Simulation summary

Compound	Case	Theory	Remark	Result
Si(OH)2-Si bond cleavage on model Si(100) (edge of a Si10 cage, H caps, etchant: HF2⁻, solvent: water)	3 further explicit waters, etchant at 1 mol/L, associative path	ωB97M-V/SMD//B3LYP-D4	this method missed its lab check; the change with temperature is unreliable	largest free energy barrier at 80 °C measured from the reactants or any preceding minimum 62.6 kJ/mol; base-10 logarithm of the per-bond Eyring rate in s⁻¹ at 80 °C and an etchant concentration of 1 mol L⁻¹ 3.6
a-Si:H with 10 at.% H (H12Si108 model)	reaction Si-Si + H2O → Si-OH + H-Si of one molecule with one Si-Si bond, at one 2.45 Å bond picked for a low transition state, with the attacked Si bonded to 1 H and 3 Si, and the leaving Si to 4 Si at angles of 109°, 119° and 122° to the bond	PBE0-D3(BJ) on r2SCAN+rVV10 geometries	barely checked against measurements; a learned potential made the glass; some cells of the glass have a lower form; probably about 0.2 eV too low, to judge by coupled cluster on molecules	saddle-point energy (isolated molecule + pristine glass taken as zero) 0.49 eV
MeSH adsorbed on amorphous SiO2 with 2.1 OSiMe3 and 2.1 OH per nm²	coverage 0.69 per nm², intact	RPBE-D3//r2SCAN+rVV10	not checked against measurements; distant slab atoms move, so it may depend on the cell's size; one small patch, and a learned potential made the glass; the surface is metastable, as it has a lower form	electronic adsorption energy ΔE_ads, exothermic negative -0.49 eV
the gas-phase dissociative ionization e⁻ + AlCpH → AlH⁺ + Cp + 2 e⁻	-	CCSD(T)//ωB97X-D3(BJ)	not checked against measurements	thermochemical threshold at 0 K 10.37 eV